1. thenardite (sodium sulfate) [Fddd], (001) surface plane, 12.5-Å-thick slab: PBE ionisation energy 6.98 eV
2. Ir2SbAsS2 [P21], (001) surface, 5.9 Å film: PBE ionisation energy 4.87 eV
3. fcc titanium, neutral B_i defect, 27 atoms per supercell, pure elements as reference: r²SCAN defect formation enthalpy ΔHf -0.76 eV
4. GaAl2P3, thin film exposing the (010) face, thickness ≈ 12 Å, indexed as {110} in the underlying cubic cell, N substituted for the outermost P: RPBE+D3 calculated direct band gap 0.829 eV
5. In3GaSe2S2 [R3m], neutral S-on-Ga antisite, under +2.4% of biaxial strain in the (0001) plane (on the ordered crystal's own axes), 32-atom cell: rev-vdW-DF2 (remark: doubtful) total spin moment per cell 0.141 Bohr magnetons, largest local magnetic moment (spin contribution) 0.028 Bohr magnetons
6. tetragonal RuRhAl [I4mm], neutral Vac_Ru defect, 27-atom supercell: PBE mean outward relaxation of the nearest neighbours around the defect -0.001 Å, greatest distance moved by any host atom 0.151 Å
7. monoclinic InAlGa2S6 [Cm], (010) surface plane, 5.5-Å-thick slab: PET-OMAD-S (machine-learned potential) surface energy γ 0.35 J m-2
8. tantalum nitride, thin film exposing the (10-10) face, ca. 8 Å thick, outermost tantalum exchanged for vanadium: PBEsol net spin moment 0.21 Bohr magnetons per atom